DFT results

Within HSE06+D3(BJ), SiI3F [Pnma] (at 4.5 GPa) is found to have a calculated electronic band gap of 3.65 eV.